First-principles data

amorphous SiO2 with 4.1 OH per nm², reaction O-H* + MoCl5 → O-MoCl4* + HCl at a full inhibitor layer of 1,3-diisopropylimidazol-2-ylidene (bound by IiPr + H* → C9H17N2*; 0.7 per nm²), 1.45 nm² cell; r2SCAN+rVV10 (remark: an unconfirmed saddle; one patch of a glass that a learned potential made; the slab has a lower form); length of the reacting H–Cl bond in the transition-state structure 1.60 angstrom; length of the reacting Mo–O bond in the transition-state structure 2.09 angstrom; reacting O-H distance at the transition state, shortest of 3 1.06 angstrom; longest reacting O–H distance at the TS (of 3) 1.47 angstrom; length of the reacting Mo–Cl bond in the transition-state structure 2.72 angstrom
amorphous Al2O3 surface bearing 7.2 OH groups per nm², reaction O-H* + MoCl5 → O-MoCl4* + HCl at a full inhibitor layer of CF3C2H4SH (bound by CF3C2H4SH + OH* → C3H4SF3* + H2O; 2.7 per nm²), A = 1.11 nm² per cell; r2SCAN+rVV10 (remark: an unconfirmed saddle; one patch of a glass that a learned potential made; other bonds change too; the slab has a lower form); length of the reacting H–Cl bond in the transition-state structure 1.47 angstrom; length of the reacting Mo–O bond in the transition-state structure 1.91 angstrom; length of the reacting O–H bond in the transition-state structure 1.32 angstrom; length of the reacting Mo–Cl bond in the transition-state structure 2.92 angstrom